Computed values

crystal & space group & functional & remark & Ca$_2$SiS$_4$–Ca$_2$SiSe$_4$ mixing energy (Ama2 endmembers as reference) [meV atom⁻¹] \\
\hline
Ca$_4$Si$_2$SeS$_7$ & Pm, no. 6 & HSE & doubtful: it includes the strain energy of another functional's geometry & 12.34 \\